PBEsol + Landauer transport gives Mn at the (11-21)[1-100] symmetric tilt grain boundary in hcp Ru (substituting for Ru, 1.19 solute atoms per nm²) (remark: the same calculation in r2SCAN missed its lab check on pure metals' clean boundaries; the functionals differ widely on the added resistance; what a magnetic solute adds depends strongly on the functional; may not be converged) a specific resistance added to the clean boundary's of 0.032 fΩ m², a specific resistance of 0.430 fΩ m², a mean electron reflection probability of 40.1 % and a Landauer conductance per area of 0.9343 ×10¹⁵ S/m². HSE06 on r2SCAN geometries predicts that an O atom (bonded to 2 In, 1 Ga and 1 Zn at 1.86 to 2.28 Å) in amorphous oxide with a metal composition of In:Ga:Zn = 1:1:2 (defect-free, quenched sample 4) (remark: such values missed their lab check; a learned potential made the glass) has a quadrupole coupling C_Q of ¹⁷O of -4.26 MHz. rev-vdW-DF2//r2SCAN+rVV10 gives SiH3(OH) adsorbed on silanol-terminated α-cristobalite SiO2(101), 4.9 single (non-geminal) silanols per nm² (coverage 0.61 per nm², intact) (remark: the same calculation in r2SCAN+rVV10 missed its lab check) an adsorption energy (negative if bound) of -0.69 eV. scalar-relativistic Hartree-Fock gives a free pair of neutral chlorine and lanthanum atoms (lowest electronic state found, spin-unrestricted) (remark: unlike r2SCAN's) a net number of unpaired spins (0.3 Å apart) of 2, a net number of unpaired spins (0.4 Å apart) of 0.00, a net number of unpaired spins (0.9 Å apart) of 2, a net number of unpaired spins (1.3 Å apart) of 4 and a net number of unpaired spins (2 Å apart) of 0.00. B2GP-PLYP-D3(BJ)//ωB97X-D3(BJ) gives the electron-induced dipolar dissociation of gaseous AsH(NH2) into H⁻ and As(NH2)⁺ (remark: not checked against measurements) a thermochemical threshold energy at 0 K of 9.76 eV. optB88-vdW//r2SCAN+rVV10 predicts that the reaction Si-H* + SiMe3(NMe2) → Si-NMe2* + SiHMe3 (SiMe3(NMe2) = (dimethylamino)trimethylsilane) on H/Si(100)-(2×1) at one H per dimer atom (1.18 nm² cell) (remark: not checked against measurements) has a reaction energy (from the separated reactants to the adsorbed products) of -0.48 eV, a reaction energy (from the separated reactants to the separated products) of -0.11 eV and a desorption energy of the gaseous product of 0.37 eV. rev-vdW-DF2 predicts that Al/Ni-terminated NiAl(110) with F in a subsurface interstitial position (1.4 F atoms/nm², most stable site up to 2.15 Å deep) (remark: this method missed its lab check on pure metals; reference state: has an imaginary mode, so a lower structure may lie near) has an energy relative to F on the surface of 3.20 eV. r2SCAN meta-GGA gives a fluorine–fluorine defect pair (F_C–F_i) in 4H-carborundum (4H polytype, charge 0, on the C site with 4 Si at 1.89 Å, atom: C with 4 Si at 1.86 to 1.90 Å, 3.3 Å from the defect) a Bader charge of C (ground state) of -2.74 e and a change in the Bader charge of C (from the perfect crystal) of -0.01 e. PW6B95-D3(BJ)//ωB97X-D3(BJ) gives the gas-phase reaction RuCp2 + SiH(OSiH3)3 → RuHCp + Si(OSiH3)3(cyclo[CHCHCHCHCH]) (second reactant: a molecular model of a hydride; surface modeled: silica) (remark: not checked against measurements) a reaction enthalpy at 298 K of 339.0 kJ/mol. r2SCAN-D4//ωB97X-D3(BJ) gives the gas-phase dissociative ionization e⁻ + Ru(PhEt)(dmbd) → Ru(PhEt) + dmbd⁺ + 2 e⁻ (PhEt: ethylbenzene, dmbd: 2,3-dimethylbutadiene) (remark: not checked against measurements; the double hybrid and the other functionals disagree) a thermochemical threshold energy at 0 K of 11.95 eV. r2SCAN meta-GGA predicts that a Ga atom (bonded to 4 O; 2.00 Å from the defect) at an O vacancy (charge +2; the missing O was bonded to 2 Ga and 1 Zn; nearest metals Ga at 1.9 Å, Zn at 1.9 Å, Ga at 2.0 Å, Zn at 3.2 Å and Zn at 3.3 Å) in amorphous InGaZnO4 (cooled at 3 K/ps) (remark: such values missed their lab check; a learned potential made the glass; the sign means little, as η is near 1) has a quadrupole coupling C_Q of ⁷¹Ga of -29.4 MHz and a field-gradient asymmetry η of 0.97. rev-vdW-DF2 gives beta-niobium subnitride a volume of 13.4 Å³/atom.